First-principles data

Scandium replacing boron (Sc_B) in cubic boron nitride was studied in DD-RSH-CAM, where its distance from the Sc atom to its nearest neighbour, N (charge +1) equals 1.86 Å, its displacement of the Sc atom from the lattice site (charge +1) equals 0.16 Å, its distance from the Sc atom to its nearest neighbour, N (charge 0) equals 1.87 Å and its displacement of the Sc atom from the lattice site (charge 0) equals 0.02 Å.